First-principles data

DFT-PBEsol predicts that Fe7Ga (No. 139) has a lowest optical phonon at the zone centre (negative if imaginary) of 152.8 cm⁻¹.

PET-OMat-S (machine-learned potential) gives Pt8Ge (I4/mmm) a lowest optical phonon at the zone centre (negative if imaginary) of 52.35 cm⁻¹.

PET-OMat-S (machine-learned potential) predicts that Co3AsO8 (No. 166) has a lowest optical phonon at the zone centre (negative if imaginary) of 177.2 cm⁻¹.

PET-OMat-S (machine-learned potential) gives Be4FeSn (F-43m) a lowest optical phonon at the zone centre (negative if imaginary) of 190.7 cm⁻¹.

rVV10 gives C8H12 (No. 15) (at p = 6 GPa) a lowest optical phonon at the zone centre (negative if imaginary) of 110.0 cm⁻¹.

PET-OMat-S (machine-learned potential) predicts that AlB2-type CrB2 (biaxially strained by -1.5% in the (0001) plane) has a lowest optical phonon at the zone centre (negative if imaginary) of 399.4 cm⁻¹.

PET-OMat-S (machine-learned potential) predicts that Zn4TaNbO9 (No. 158) has a lowest optical phonon at the zone centre (negative if imaginary) of 51.52 cm⁻¹.

SevenNet-0 (machine-learned potential) predicts that BaCuMnS3 (No. 11) has a lowest optical phonon at the zone centre (negative if imaginary) of 41.90 cm⁻¹.

PET-MAD-S 1.6 (machine-learned potential) gives KIn3Sb2Te2 (P-4m2) a lowest optical phonon at the zone centre (negative if imaginary) of 33.04 cm⁻¹.

MACE-MPA-0 (machine-learned potential) gives VCo2 (No. 227) a lowest optical phonon at the zone centre (negative if imaginary) of -55.92 cm⁻¹.

DFT-PBEsol gives Ag2ZnSnSTe3 (No. 8) a lowest optical phonon at the zone centre (negative if imaginary) of 31.89 cm⁻¹, a reflectance at 589 nm of 29.22 %, a refractive index at 589 nm of 3.144, an extinction coefficient at 589 nm of 0.772, a refractive index at 193 nm of 1.461 and an extinction coefficient at 193 nm of 2.082.

DFT-PBEsol predicts that Ta2PtSi2 (No. 71) has a lowest optical phonon at the zone centre (negative if imaginary) of 81.87 cm⁻¹.

DFT-PBEsol gives SrMg2Cu2 (I4/mmm) a lowest optical phonon at the zone centre (negative if imaginary) of 107.9 cm⁻¹.

SevenNet-0 (machine-learned potential) predicts that ScHfAu4Si2 (No. 38) (remark: doubtful: it relaxed to a cell whose proportions differ from the given one's by over 8%) has a lowest optical phonon at the zone centre (negative if imaginary) of 37.51 cm⁻¹.

DFT-PBEsol gives Cs2SCl2Br4 (No. 139) a lowest optical phonon at the zone centre (negative if imaginary) of 40.23 cm⁻¹.

MACE-MPA-0 (machine-learned potential) gives Ba3Co2O6 (I4/mmm) a lowest optical phonon at the zone centre (negative if imaginary) of -101.0 cm⁻¹.